Ru7TiTa4 (P3m1, #156) / PET-OMat-S (machine-learned potential) (remark: doubtful: the cell and its end members may not have kept one structure) / energy of mixing from Ti5Ru7 and Ta5Ru7 in the P-3m1 structure 7.254 meV/atom